Calculated properties

the aqueous cleavage of the Si-O bond of SiF-O at a corner of the cage Si4O6, whose other corners bear H (a cluster model of SiO2) by H3PO4, 3 further explicit waters, etchant at 1 mol/L, an alternative to the lowest path found, associative path by PBE0-D3(BJ)/SMD//B3LYP-D4 (remark: this method missed its lab check) -> overall free-energy barrier ΔG‡ (25 °C, largest climb from the reactants or any earlier minimum) 37.5 kJ mol⁻¹